Calculated properties

Sn3Si [P63mc]; PET-OMat-S (machine-learned potential); softest optical mode frequency at q = 0 (negative if unstable) 30.90 cm-1
GaInN2 [R-3m, #166]; DFT (r2SCAN); E_form 0.0 eV atom⁻¹
GeSi3 [P3m1, #156], +3% biaxial strain parallel to (0001), zero out-of-plane strain; DFT (LDA); computed band gap Eg 0.2 eV
TaW5 [P2/m, #10]; RPBE (remark: doubtful: it includes the strain energy of another functional's geometry); E_form 0.0 eV atom⁻¹